Calculated properties

We ran SevenNet-0 (machine-learned potential) on TiMoC [P3m1] and found that its heat of formation is -0.55 eV/atom.

We ran DFT-LDA on the calcium iron iodide Ca2FeI6 [Fm-3m] and found that its heat of formation is -1.12 eV/atom.

We ran SevenNet-l3i5 (machine-learned potential) on the titanium tantalum carbide TiTaC2 [P4/mmm] and found that its heat of formation is -0.83 eV/atom.

When CsLiTa2O6 [P4/mmm] is calculated with SevenNet-l3i5 (machine-learned potential), the heat of formation is -2.46 eV/atom.

We ran r2SCAN meta-GGA on the indium lead silicide InPbSi [P6_3/mmc] and found that its heat of formation is 0.44 eV/atom.

When the tantalum molybdenum silicide Ta2MoSi6 [C222] is calculated with DFT (PBE), the heat of formation is -0.46 eV/atom.

When ordered Cd0.25Mg0.75O [P3m1] is calculated with PW91, the heat of formation is -2.37 eV/atom.

When ScSb2FeO6 [R3m] is calculated with WC (remark: doubtful: it includes the strain energy of another functional's geometry), the heat of formation is -1.80 eV/atom.

We ran r2SCAN meta-GGA on PbSiPAs [R3m] (remark: doubtful: it includes the strain energy of another functional's geometry) and found that its heat of formation is 0.05 eV/atom.

When the Rh-Al compound RhAl5 [Amm2] is calculated with MACE-MPA-0 (machine-learned potential), the heat of formation is -0.31 eV/atom.

When the bismuth iron aluminum oxide Bi2FeAlO6 [R3] is calculated with DFT (PBEsol), the heat of formation is -1.67 eV/atom.

When the cadmium zinc sulfide CdZn5S6 [P3m1] is calculated with PBE+D3, the heat of formation is -0.88 eV/atom.